crystal	symmetry	system	theory	remark	result
beta-Nb₂C	No. 162	Ce_Nb, 1 of 18 replaced	r2SCAN meta-GGA	-	lattice constant a 5.480 Å; lattice constant c 4.989 Å; mean distance from the doped site to its 3 nearest neighbours 2.394 Å; change in volume per atom 2.565 %
rhombohedral Cd₂In₂O₅(112̄0)	No. 160	film thickness 5.3 Å	HSE06 hybrid DFT	-	mean distance to the nearest neighbour 2.093 Å; distance between the film's outermost nuclei 3.921 Å; shortest distance between two atoms 2.031 Å
orthorhombic Ga₃Al₃P₂As₄	No. 25	Ge_Ga (next to 3 As and 1 P), 1 of 6 replaced	rSCAN	doubtful: it includes the strain energy of another functional's geometry	substitution energy 1.79 eV
SrGaTaO5	C2/c	-	DFT (PBEsol)	-	transverse speed of sound in a polycrystal 2.786 km/s; elastic Debye temperature 388.7 K
tetragonal RhCu(100)	No. 141	film thickness 11.1 Å	HSE06 hybrid DFT	-	calculated band gap 0.00 eV
GdNi2O4	I41/a	Fe substituting for Ni, 1 in 8	HISS	-	net spin moment of the cell 34 μB; largest spin moment on one atom 6.942 μB
orthorhombic Y₃Si	No. 62	-	r2SCAN meta-GGA	-	density of states within about 0.4 eV of the Fermi level 1.097 states/eV per atom
Zr3Ti3SiAs2	P-62m	(10-10) surface, 17.9 Å film	r2SCAN meta-GGA	-	density of states within about 0.2 eV of the Fermi level 0.658 states/eV per atom
KNa₂Sb	-	(110)-oriented slab, approximately 8 Å thick, with Li on the outermost Na sites	DFT (PBEsol)	-	calculated band gap 0.38 eV
MgYAu2	P63/mmc	(10-10) surface, 12.0 Å film	HSE06 hybrid DFT	-	calculated band gap 0.00 eV
tetragonal CdIn₅Al₂Sb₈	No. 81	middle dopant–dopant configuration	DFT (PBEsol)	doubtful	interaction energy of the pair (negative for attraction) 0.131 eV
Ba2CdZnO2S2	P3m1	neutral O vacancy (next to 1 Cd), 32-atom cell	r2SCAN+rVV10+SOC	-	calculated widest gap near the Fermi level 1.167 eV; calculated gap between filled and empty levels 1.167 eV
Y3UBi4	Pm-3m	-	DFT (PBEsol)	-	volume 30.4 Å³ per atom
monoclinic HgCoC₄N₄S₄	No. 5	Coᵢ×, cell size N_atoms = 28	r2SCAN+rVV10	doubtful: it relaxed to a cell whose proportions differ from the given one's by over 8%	net spin moment of the cell 7 μB; largest spin moment on one atom 2.490 μB
orthorhombic Ni₃Cu₂Al₅(100)	No. 65	film thickness 6.1 Å	r2SCAN meta-GGA	-	density of states within about 0.2 eV of the Fermi level 0.433 states/eV per atom
orthorhombic Y₂Cu₂Ga	No. 65	-	PET-OMat-S (machine-learned potential)	-	volume 20.0 Å³ per atom